Computed values

crystal  symmetry  system  functional  remark  bond length H-C (at the defect) [Å]  bond length Mg-H (at the defect) [Å]  net spin moment [μB]
C  Fd-3m  Mg on C's site next to interstitial H, charge -1, Cs symmetry  DFT (r2SCAN)  may depend on the cell's size and k-points  1.028  1.558  0